optB88-vdW//rev-vdW-DF2 predicts that the CH₂C(NH)NH₂ adsorbate on the Ni/Si-terminated NiSi(111) facet (remark: the same calculation in rev-vdW-DF2 missed its lab check) has a ΔE_f (vs. CH₄(g), NH₃(g), H₂(g)) of 1.04 eV. HSE06 gives amorphous indium gallium zinc oxide (In:Ga:Zn = 5:1:6 in atomic ratio) with interstitial fluorine (at a site where it rests at charge -1 as a fluoride ion, with F bonded to Zn at 2.12 Å, In at 2.12 Å, Fermi level at the conduction band minimum, against ½F2) (remark: a learned potential made the glass; not checked against measurements; one site in one model) a charged-state formation energy (q = -1) of -2.79 eV. r²SCAN+rVV10//rev-vdW-DF2 predicts that CH₃CHCHCH₂* on Rh(111) (remark: the same calculation in rev-vdW-DF2 missed its lab check; the slab's lower magnetic state isn't used) has a formation energy relative to CH₄(g) and H₂(g) of 2.29 eV. HSE06 predicts that one added water molecule (whole or as two hydroxyls) in amorphous Ga-Zn oxide (Ga:Zn = 1:5) (at a site beside a void where it rests at charge 0 as two hydroxyls, with O bonded to Ga at 1.90 Å, Zn at 2.01 Å, Zn at 2.10 Å, and O bonded to Zn at 1.95 Å, Zn at 2.06 Å, Fermi level at the conduction band minimum, against water vapour) (remark: a learned potential made the glass; not checked against measurements, and a related check on crystals missed; without dispersion; one site in one model) has a charged-state formation energy (q = 0) of -1.34 eV.